Simulation summary

Calculations on an In dangling bond (back-bonded to two P and one O) near the Al2O3/In-terminated InP(001) interface (0.4 Å into the InP from interface 2, the lower cation-terminated (001) face of InP against Al2O3, total charge +1, reaction: In-H + H in a bond of the channel → bare In + H2) with HISS (remark: one path at one site in one model; the atom ends bonded to another, not bare; the bonds that change differ from those named; not checked against measurements) yield an energy of the final state relative to the neutral dangling bond alone, H2 in the gas and a hole at the valence edge of InP of -1.81 eV.